Computed values

Task: estimate the LAK ΔSCF on r2SCAN geometries result for an In atom (neighbours O at 2.01, 2.13, 2.15 and 2.20 Å; H at 1.88 Å; nearest metal Ga at 3.07 Å; 1.88 Å from the defect) at an O vacancy holding one H (charge -1; as H on metal; the missing O was bonded to 2 In and 1 Zn; nearest metals In at 1.9 Å, In at 2.0 Å, In at 2.6 Å, Ga at 3.2 Å and Ga at 3.3 Å) in amorphous InGaZnO4 (cooled at 270 K/ps) (remark: not checked against measurements; a learned potential made the glass; metals trap two of the electrons, and in HSE06 such forms are almost never as stable as charge +1; includes a lasting rearrangement of the glass; without the cell's charged background, about 0.2 eV higher per unit of positive charge).
Answer: core-level In 3d binding-energy shift (relative to its element's mean in the defect-free film) 0.04 eV